- ordered In0.5Sc0.5N (R3m, #160): HSE06 theoretical Eg^dir 1.838 eV
- PbGeTi2O6 (I4mm, #107), -3% equibiaxial strain in (001): PET-OMat-S (machine-learned potential) strain energy per atom 14.82 meV per atom, average in-plane normal stress (+ tensile, − compressive) -5.762 GPa
- wurtzite AlN (P63mc), -0.75% biaxial strain in the (0001) plane: r2SCAN+D3(BJ) strain energy per atom 1.852 meV per atom, average in-plane normal stress (+ tensile, − compressive) -3.860 GPa
- V3AsO7 (R3m, #160): PBE+U volume 13 A^3/atom